formula	method	remark	thermochemical threshold energy at 0 K [eV]
gas-phase dissociative electron attachment e⁻ + Zr(OMe)3(OSiMe3) → Zr(OMe)3 + OSiMe3⁻	ωB97M-V//ωB97X-D3(BJ)	not checked against measurements	2.79
gas-phase dissociative ionization e⁻ + Co(EtCp)(OH) → Co(EtCp)⁺ + OH + 2 e⁻	r2SCAN-D4//ωB97X-D3(BJ)	not checked against measurements	10.72
gas-phase dissociative ionization e⁻ + YCp2H → YCpH + Cp⁺ + 2 e⁻	ωB97M-V//ωB97X-D3(BJ)	not checked against measurements	13.02
electron-induced cleavage of a free Cr(C6H6)(CO)2 molecule into neutral Cr(CO)2, the C6H6⁺ fragment ion and 2 outgoing electrons	r2SCAN-D4//ωB97X-D3(BJ)	not checked against measurements; a ground state's spin is unsure	11.31